DFT results

Q: What does vdW-DF-cx give for a bismuth-on-silicon substitution (Bi_Si) (next to 4 Hf, 4 Nb and 1 Zr) in Nb2ZrHfSi2 (I4mm, tetragonal) (1 in 10)?
A: The mean density of states in a window of roughly ±0.4 eV centred on EF is 0.478 states/eV per atom.

Q: What does DFT (r2SCAN) give for a neutral magnesium-on-selenium antisite defect (Mg_Se) (6-fold site) in Y3MgBa3Se8 (R-3m, rhombohedral) (30-atom cell)?
A: The mean density of states in a window of roughly ±0.4 eV centred on EF is 0.314 states/eV per atom.